Computed values

formula & system & functional & remark & result \\
\hline
Al(CH3)Cl on Al-terminated NiAl(100) & - & rev-vdW-DF2 & - & nearest-neighbour distance from adsorbate Al to surface Al 2.60 angstrom; d(Cl_ads–Al_surf), shortest 2.31 angstrom; d_Al–C of the adsorbed species 1.96 angstrom; d_C–H of the adsorbed species 1.10 angstrom; d_Al–Cl of the adsorbed species 2.43 angstrom \\
AlH3(N(CH3)3) adsorbed on Al/Sc-terminated Al3Sc(111) precovered with 2.5 acac per nm² & 2.03 nm² cell, acac: acetylacetonate & rev-vdW-DF2 & it may split as it lands & nearest-neighbour distance from adsorbate Al to surface Al 2.62 angstrom; d(Al_ads–Sc_surf), shortest 2.83 angstrom; d(H_ads–Sc_surf), shortest 2.15 angstrom; d(H_ads–Al_surf), shortest 1.87 angstrom; d_Al–N of the adsorbed species 2.07 angstrom; longest C-N bond length in the adsorbate 1.49 angstrom \\
Al(N(CH3)2)2Cp adsorbed on Al-terminated Ni2Al3(10-11) & - & rev-vdW-DF2 & an adsorbate's ring lies on the surface, and has nearly left its metal & nearest-neighbour distance from adsorbate Al to surface Al 2.53 angstrom; d(N_ads–Al_surf), shortest 2.07 angstrom; d(C_ads–Al_surf), shortest 2.11 angstrom; d_Al–N of the adsorbed species 1.98 angstrom; longest C-N bond length in the adsorbate 1.49 angstrom; d_Al–C of the adsorbed species 2.04 angstrom \\
AlH3 adsorbed on Al-terminated D023-ZrAl3(110) & - & rev-vdW-DF2 & - & nearest-neighbour distance from adsorbate Al to surface Al 2.65 angstrom; d(Al_ads–Zr_surf), shortest 2.92 angstrom; d(H_ads–Al_surf), shortest 1.74 angstrom; longest Al-H bond length in the adsorbate 1.80 angstrom \\
AlCl3 adsorbed on Al-terminated θ-CuAl2(001) precovered with 1.1 iPr-amd per nm² & 1.83 nm² cell, iPr-amd: N,N'-diisopropylacetamidinate & rev-vdW-DF2 & - & nearest-neighbour distance from adsorbate Al to surface Al 2.58 angstrom; d(Cl_ads–Al_surf), shortest 2.48 angstrom; longest Al-Cl bond length in the adsorbate 2.28 angstrom \\